Simulation summary

Compound	Symmetry	Theory	Total magnetic moment per atom [μB/atom]
MoSe4	P1	r2SCAN+rVV10	0.00
Sb4Te2S	R-3m	r2SCAN+rVV10	0.00
YAl3N4	Pmc21	DFT (r2SCAN)	0.00
VSb	P4/nmm	r2SCAN+rVV10	0.00
SnIrZr2	Amm2	DFT (r2SCAN)	0.00
Pd4S	P-421c	DFT (r2SCAN)	0.00
TiPd2TlO5	Cmmm	DFT (r2SCAN)	0.00
witherite (BaCO3)	Pnma	DFT (r2SCAN)	0.00